Simulation summary

According to r2SCAN-D4//rev-vdW-DF2, solid Al2(C2H6NO)2(Et)4 (C2H6NO has SMILES NCC[O-]) (2 formula units per primitive cell of the P21/c molecular crystal) (remark: the same calculation in rev-vdW-DF2 missed its lab check on differences between like compounds; melting and decomposition are ignored; this method overstates metal-organics' vapor pressures, on average over tenfold) has a vapour pressure at 25 °C expressed as log₁₀(p/Pa) of -6.3, a vapour pressure at 150 °C expressed as log₁₀(p/Pa) of 1.1, a vapour pressure at 200 °C expressed as log₁₀(p/Pa) of 2.9, a vapour pressure at 250 °C expressed as log₁₀(p/Pa) of 4.4 and an equilibrium sublimation temperature at p = 1 Torr of 451 K.

According to r2SCAN-D4//rev-vdW-DF2, solid NbOCl3 (chain structure, space group P-421m, 4 formula units per primitive cell) (remark: the same calculation in rev-vdW-DF2 missed its lab check on differences between like compounds; melting and decomposition are ignored; the crystal's vibrations may need more k-points) has a vapour pressure at 25 °C expressed as log₁₀(p/Pa) of -3.9, a vapour pressure at 125 °C expressed as log₁₀(p/Pa) of 0.9, a vapour pressure at 175 °C expressed as log₁₀(p/Pa) of 2.5, a vapour pressure at 225 °C expressed as log₁₀(p/Pa) of 3.8 and an equilibrium sublimation temperature at p = 1 Torr of 434 K.

According to r2SCAN+rVV10//rev-vdW-DF2, the Al2(NiPr2)2H4 crystal (2 formula units per primitive cell of the C2/c molecular crystal) (remark: the same calculation in rev-vdW-DF2 missed its lab check on differences between like compounds; melting and decomposition are ignored; a very soft mode may overstate the entropy and pressure) has a vapour pressure at 25 °C expressed as log₁₀(p/Pa) of -4.5, a vapour pressure at 125 °C expressed as log₁₀(p/Pa) of 0.8, a vapour pressure at 175 °C expressed as log₁₀(p/Pa) of 2.5, a vapour pressure at 225 °C expressed as log₁₀(p/Pa) of 3.8 and an equilibrium sublimation temperature at p = 1 Torr of 437 K.

At the PBE0-D4//rev-vdW-DF2 level, solid Fe(tBu-amd)2 (molecular crystal, space group Aea2, 2 formula units per primitive cell) (remark: the same calculation in rev-vdW-DF2 missed its lab check on differences between like compounds; melting and decomposition are ignored; this method overstates metal-organics' vapor pressures, on average over tenfold; a very soft mode may overstate the entropy and pressure) shows a vapour pressure at 25 °C expressed as log₁₀(p/Pa) of 2.0, a vapour pressure at 50 °C expressed as log₁₀(p/Pa) of 3.4, a vapour pressure at 100 °C expressed as log₁₀(p/Pa) of 5.6, a vapour pressure at 150 °C expressed as log₁₀(p/Pa) of 7.3 and an equilibrium sublimation temperature at p = 1 Torr of 301 K.

At the r2SCAN+rVV10//rev-vdW-DF2 level, solid Ga(NMe3)H3 (molecular crystal, space group R3) (remark: the same calculation in rev-vdW-DF2 missed its lab check on differences between like compounds; melting and decomposition are ignored) shows a vapour pressure at -50 °C expressed as log₁₀(p/Pa) of -1.3, a vapour pressure at 0 °C expressed as log₁₀(p/Pa) of 1.4, a vapour pressure at 25 °C expressed as log₁₀(p/Pa) of 2.5, a vapour pressure at 50 °C expressed as log₁₀(p/Pa) of 3.3 and an equilibrium sublimation temperature at p = 1 Torr of 289 K.

According to PBE0-D4//rev-vdW-DF2, solid C4H9F3Ge (SMILES [CH3][Ge]([CH3])([CH3])[C](F)(F)F) (molecular crystal, space group P21/m, 2 formula units per primitive cell, hypothetical packing copied from the Si analogue) (remark: the same calculation in rev-vdW-DF2 missed its lab check on differences between like compounds; melting and decomposition are ignored) has a vapour pressure at -100 °C expressed as log₁₀(p/Pa) of 0.3, a vapour pressure at -50 °C expressed as log₁₀(p/Pa) of 3.4, a vapour pressure at 0 °C expressed as log₁₀(p/Pa) of 5.3, a vapour pressure at 25 °C expressed as log₁₀(p/Pa) of 6.1 and an equilibrium sublimation temperature at p = 1 Torr of 199 K.

At the r2SCAN-D4//rev-vdW-DF2 level, solid Si8H8O12 (SMILES O1[SiH]2O[SiH]3O[SiH]4O[SiH]1O[SiH]1O[SiH](O2)O[SiH](O3)O[SiH](O4)O1) (molecular solid, R-3, 1 f.u. per primitive cell) (remark: the same calculation in rev-vdW-DF2 missed its lab check on differences between like compounds; melting and decomposition are ignored) shows a vapour pressure at 25 °C expressed as log₁₀(p/Pa) of -5.1, a vapour pressure at 125 °C expressed as log₁₀(p/Pa) of 0.0, a vapour pressure at 175 °C expressed as log₁₀(p/Pa) of 1.7, a vapour pressure at 225 °C expressed as log₁₀(p/Pa) of 3.0 and an equilibrium sublimation temperature at p = 1 Torr of 463 K.

At the r2SCAN+rVV10//rev-vdW-DF2 level, solid Sn(tBu)Cl3 (2 formula units per primitive cell of the P21/m molecular crystal) (remark: the same calculation in rev-vdW-DF2 missed its lab check on differences between like compounds; melting and decomposition are ignored) shows a vapour pressure at 25 °C expressed as log₁₀(p/Pa) of 0.4, a vapour pressure at 75 °C expressed as log₁₀(p/Pa) of 2.5, a vapour pressure at 125 °C expressed as log₁₀(p/Pa) of 4.1 and an equilibrium sublimation temperature at p = 1 Torr of 337 K.

According to r2SCAN-D4//rev-vdW-DF2, solid AsCl3 (molecular crystal, space group P212121, 4 formula units per primitive cell) (remark: the same calculation in rev-vdW-DF2 missed its lab check on differences between like compounds; melting and decomposition are ignored) has a vapour pressure at -75 °C expressed as log₁₀(p/Pa) of 0.9, a vapour pressure at -25 °C expressed as log₁₀(p/Pa) of 3.5, a vapour pressure at 25 °C expressed as log₁₀(p/Pa) of 5.2 and an equilibrium sublimation temperature at p = 1 Torr of 219 K.

According to PBE0-D4//rev-vdW-DF2, solid Ga(C2H6Se)Cl3 (C2H6Se has SMILES C[Se]C) (molecular crystal, space group Pbcm, 4 formula units per primitive cell) (remark: the same calculation in rev-vdW-DF2 missed its lab check on differences between like compounds; melting and decomposition are ignored; this method overstates metal-organics' vapor pressures, on average over tenfold) has a vapour pressure at 25 °C expressed as log₁₀(p/Pa) of -1.8, a vapour pressure at 50 °C expressed as log₁₀(p/Pa) of -0.4, a vapour pressure at 100 °C expressed as log₁₀(p/Pa) of 1.7, a vapour pressure at 150 °C expressed as log₁₀(p/Pa) of 3.4 and an equilibrium sublimation temperature at p = 1 Torr of 384 K.

At the r2SCAN+rVV10//rev-vdW-DF2 level, solid Zr(C7H7)(C5H5) (C7H7 has SMILES C1=CC=C[CH-]C=C1) (molecular solid, space group: Pnma, formula units per primitive cell: 4) (remark: the same calculation in rev-vdW-DF2 missed its lab check on differences between like compounds; melting and decomposition are ignored; a very soft mode may overstate the entropy and pressure) shows a vapour pressure at 25 °C expressed as log₁₀(p/Pa) of -3.6, a vapour pressure at 75 °C expressed as log₁₀(p/Pa) of -0.9, a vapour pressure at 125 °C expressed as log₁₀(p/Pa) of 1.1, a vapour pressure at 175 °C expressed as log₁₀(p/Pa) of 2.6 and an equilibrium sublimation temperature at p = 1 Torr of 431 K.

According to r2SCAN-D4//rev-vdW-DF2, the Ga2Cl4H2 crystal (2 formula units per primitive cell of the C2/c molecular crystal) (remark: the same calculation in rev-vdW-DF2 missed its lab check on differences between like compounds; melting and decomposition are ignored; a very soft mode may overstate the entropy and pressure) has a vapour pressure at -25 °C expressed as log₁₀(p/Pa) of -0.9, a vapour pressure at 25 °C expressed as log₁₀(p/Pa) of 1.9, a vapour pressure at 75 °C expressed as log₁₀(p/Pa) of 3.8 and an equilibrium sublimation temperature at p = 1 Torr of 304 K.

According to r2SCAN-D4//rev-vdW-DF2, solid Ni(C14H23)2 (C14H23 has SMILES CC(C)c1cc(C(C)C)c(C(C)C)[cH-]1) (molecular crystal, space group P-1, 1 formula unit per primitive cell) (remark: the same calculation in rev-vdW-DF2 missed its lab check on differences between like compounds; melting and decomposition are ignored; this method overstates metal-organics' vapor pressures, on average over tenfold) has a vapour pressure at 25 °C expressed as log₁₀(p/Pa) of -3.6, a vapour pressure at 175 °C expressed as log₁₀(p/Pa) of 3.5, a vapour pressure at 225 °C expressed as log₁₀(p/Pa) of 4.9, a vapour pressure at 275 °C expressed as log₁₀(p/Pa) of 6.0 and an equilibrium sublimation temperature at p = 1 Torr of 409 K.

According to PBE0-D4//rev-vdW-DF2, solid Ru(C5H5)2 (molecular crystal, space group Pnma, 4 formula units per primitive cell) (remark: the same calculation in rev-vdW-DF2 missed its lab check on differences between like compounds; melting and decomposition are ignored; this method overstates metal-organics' vapor pressures, on average over tenfold) has a vapour pressure at 25 °C expressed as log₁₀(p/Pa) of 1.2, a vapour pressure at 75 °C expressed as log₁₀(p/Pa) of 3.1, a vapour pressure at 125 °C expressed as log₁₀(p/Pa) of 4.5 and an equilibrium sublimation temperature at p = 1 Torr of 321 K.

According to rev-vdW-DF2, the Mo4F20 crystal (molecular solid, C2/m, 1 f.u. per primitive cell) (remark: this method missed its lab check on differences between like compounds; melting and decomposition are ignored; the crystal's vibrations may need more k-points; a very soft mode may overstate the entropy and pressure; this functional's sublimation energies depend on the pseudopotentials) has a vapour pressure at -75 °C expressed as log₁₀(p/Pa) of -3.0, a vapour pressure at -25 °C expressed as log₁₀(p/Pa) of 1.5, a vapour pressure at 25 °C expressed as log₁₀(p/Pa) of 4.5 and an equilibrium sublimation temperature at p = 1 Torr of 256 K.

At the PBE0-D4//rev-vdW-DF2 level, solid Cu(C8H14NO)2 (C8H14NO has SMILES CC([O-])=CC(C)=NC(C)C) (2 formula units per primitive cell of the C2/c molecular crystal) (remark: the same calculation in rev-vdW-DF2 missed its lab check on differences between like compounds; melting and decomposition are ignored; this method overstates metal-organics' vapor pressures, on average over tenfold) shows a vapour pressure at 25 °C expressed as log₁₀(p/Pa) of -1.4, a vapour pressure at 100 °C expressed as log₁₀(p/Pa) of 2.3, a vapour pressure at 150 °C expressed as log₁₀(p/Pa) of 4.0, a vapour pressure at 200 °C expressed as log₁₀(p/Pa) of 5.4 and an equilibrium sublimation temperature at p = 1 Torr of 369 K.